{"compound": "Pd8PtGe2", "space_group": "No. 12", "method": "DFT (r2SCAN)", "real part ε_1 of the complex permittivity for 633 nm light": -8.9, "Im(ε) at 633 nm": 19}